Computed values

| crystal | system | theory | Pd–P distance (center to ligand) [Å] | ∠P–Pd–P [°] |
|---|---|---|---|---|
| gaseous Pd(PF3)2⁻ | doublet, anion of: bis(trifluorophosphine)palladium | ωB97X-D3(BJ) | 2.166 | 151 |